DFT results

- wurtzite aluminum nitride [P6<sub>3</sub>mc, no. 186], complex of scandium at the aluminum position and calcium at the aluminum position (Sc<sub>Al</sub>–Ca<sub>Al</sub>), charge +1, spin 1, about Cs symmetry, nucleus: Al with 4 N at 1.86 to 1.90 Å, 1.9 Å from the atom with the most spin, mean of 2 alike: PBEsol on HSE06 geometries ²⁷Al quadrupolar coupling constant 5.12 MHz, atomic spin population (Voronoi partitioning) -0.001 electrons
- θ-Al2O3 [C2/m], F on O's site next to a vacancy of O, charge 0, spin 1/2, on the O site with 3 Al at a mean 1.83 Å and the O site with 3 Al at a mean 1.79 Å, about C1 symmetry, nucleus: Al with 3 O at 1.78 to 1.84 Å and 1 Al at 2.46 Å, 2.46 Å from the atom with the most spin: r2SCAN on HSE06 geometries ²⁷Al quadrupolar coupling constant 12.7 MHz, atomic spin population (Voronoi partitioning) 0.147 electrons